{"formula": "amorphous InGaZnO₄ with 6.9 OH/nm²", "case": "band of the symmetric Sn-C stretch of CH3 bonded to Sn (one mode per cell) at the reacting site after the step O-SnMe3* + H2O → O-SnMe2(OH)* + CH4 (earlier: SnMe4 binds at O-H and loses Me as CH4), 1.2 nm² cell", "xc": "rev-vdW-DF2", "remark": "not checked against measurements; one small patch, and a learned potential made the glass; the product may have lower forms", "absolute IR intensity A per cell (E-field perpendicular to the surface) [km/mol]": 4.6}
{"formula": "α-cristobalite SiO2(101) with 4.9 Si-CH3 per nm²", "case": "band of the umbrella of CH3 bonded to Si (8 modes per cell), 1.6 nm² cell", "xc": "rev-vdW-DF2", "remark": "not checked against measurements", "absolute IR intensity A per cell (E-field perpendicular to the surface) [km/mol]": 140}
{"formula": "otherwise H-covered Si(110)", "case": "band of the wag of SiH2 bonded to Ge and Si (one mode per cell) at the reacting site after the step Si2H6(g) → Si2H5* + H* (at two bonded surface atoms (bare Si and bare Ge)), 1.3 nm² cell", "xc": "r2SCAN+rVV10", "remark": "not checked against measurements; the product may have lower forms", "absolute IR intensity A per cell (E-field perpendicular to the surface) [km/mol]": 72}
{"formula": "dimerized Ge(100)-(2×1) slab with one Ge–OH and one Ge–H bond per dimer (all Ge–OH on the same side of the row)", "case": "band of the Hf-O stretch of OH bonded to Ge and Hf (mixed with the antisymmetric Hf-Cl stretch of Cl bonded to Hf; one mode per cell) at the reacting site after the step O-H* + HfCl4 → O-HfCl3* + HCl, 1.3 nm² cell", "xc": "rev-vdW-DF2", "remark": "not checked against measurements; the product may have lower forms", "absolute IR intensity A per cell (E-field perpendicular to the surface) [km/mol]": 3.0}
{"formula": "hydroxylated monoclinic HfO₂(-111) with terminal and bridging OH densities of 2.3 and 2.3 nm⁻² respectively", "case": "band of the antisymmetric C-H stretch of CH3 bonded to Al (2 modes per cell) at the reacting site after the step O-H* + AlMe3 → O-AlMe2* + CH4, 1.3 nm² cell", "xc": "GGA-PBEsol", "remark": "not checked against measurements; the product may have lower forms", "absolute IR intensity A per cell (E-field perpendicular to the surface) [km/mol]": 4.6}
{"formula": "β-Si₃N₄(0001) functionalized with NH₂ at 6.0/nm² and NH at 6.0/nm²", "case": "band of the rock of CH3 bonded to N (mixed with the antisymmetric N-C stretch of CH3 bonded to N; the 2nd highest in wavenumber of 3 such; 2 modes per cell) at the reacting site after the step N-H* + HfCp(NMe2)3 → N-Hf(C5H5)(NMe2)2* + HNMe2, 1.5 nm² cell", "xc": "r2SCAN+rVV10", "remark": "not checked against measurements; the product may have lower forms", "absolute IR intensity A per cell (E-field perpendicular to the surface) [km/mol]": 4.3}
{"formula": "Ir(111), with a quarter layer of O in fcc hollows (2×2)", "case": "band of the bend of CH bonded to two C and Pt (mixed with the C-C stretch of CH bonded to two C and Pt; the 4th highest in wavenumber of 6 such; one mode per cell) at the reacting site after the step Pt(MeCp)Me3 → C9H15Pt* + H* (Pt(MeCp)Me3 dissociates at a C-H bond of the ring's methyl), 1.0 nm² cell", "xc": "rev-vdW-DF2", "remark": "not checked against measurements; the product may have lower forms", "absolute IR intensity A per cell (E-field perpendicular to the surface) [km/mol]": 0.0}
{"formula": "AlN(10-10) with 1 ML NH₂ atop surface Al and 1 ML H atop surface N (one per site)", "case": "band of the Al-N stretch of NH bonded to Al and Mo (mixed with the Mo-N stretch of NH bonded to Al and Mo; one mode per cell) at the reacting site after the step N-H* + MoO2Cl2 → N-MoO2Cl* + HCl, 0.9 nm² cell", "xc": "r2SCAN+rVV10", "remark": "not checked against measurements; the product may have lower forms", "absolute IR intensity A per cell (E-field perpendicular to the surface) [km/mol]": 69}